Simulation summary

nickel ad-atom on a single freestanding sheet of 2H-phase WS₂
functional: r2SCAN+rVV10
remark: not checked against measurements
binding energy of the free neutral atom to the sheet (positive if bound): 2.99 eV